Computed values

When Nb3SbO8F4 [Pmm2, No. 25] is calculated with GW (G0W0 from r²SCAN), the calculated smallest valence-to-conduction band gap at the same k-point is 3.774 eV. When C6H3Cl3 [C2/c, No. 15] (at 2 GPa) is calculated with r²SCAN+rVV10, the calculated smallest valence-to-conduction band gap at the same k-point is 3.500 eV. We ran DD-RSH-CAM on Al2Ti2O7 [C2/c, No. 15] (at 12 GPa) and found that its calculated smallest valence-to-conduction band gap at the same k-point is 6.392 eV. When ordered GeSe0.25Te0.75 [Pmc21, No. 26] (+3% biaxial strain in the (001) plane) is calculated with evGW0@r²SCAN, the calculated smallest valence-to-conduction band gap at the same k-point is 0.677 eV. We ran optB86b-vdW on Cs2PbF2Br4 [I4/mmm, No. 139] and found that its calculated smallest valence-to-conduction band gap at the same k-point is 1.191 eV. We ran r2SCAN on SrPb2SnTe4 [P4/mmm] (+0.75% shear strain between [110] and [001]) and found that its calculated smallest valence-to-conduction band gap at the same k-point is 1.057 eV. When Ca3Sn2O7 [I4/mmm, No. 139] (on the lattice of Ca3V2O7) is calculated with r2SCAN, the calculated smallest valence-to-conduction band gap at the same k-point is 5.741 eV. When YScCu2O4 [P-3m1, No. 164] (-2.4% biaxial strain in the (0001) plane) is calculated with TASK, the calculated smallest valence-to-conduction band gap at the same k-point is 3.236 eV. We ran r²SCAN+D3(BJ) on dicopper sulfate [P2/c, No. 13] and found that its calculated smallest valence-to-conduction band gap at the same k-point is 1.224 eV. When hawleyite (cadmium(II) sulfide) (+3% uniaxial strain along [110], other dimensions held) is calculated with PBE0, the calculated smallest valence-to-conduction band gap at the same k-point is 2.510 eV. Experimentally, unstrained CdS (zincblende, F-43m) has a band gap of 2.4 eV (300 K, direct). We ran LDA on orthorhombic mercury oxide (-1.6% biaxial strain in the (010) plane) (remark: doubtful: it relaxed to a cell whose proportions differ from the given one's by over 8%) and found that its calculated smallest valence-to-conduction band gap at the same k-point is 0.973 eV. We ran DD-RSH-CAM on Sn2H2Cl4 [P21/c, No. 14] (at 1 GPa) and found that its calculated smallest valence-to-conduction band gap at the same k-point is 5.526 eV.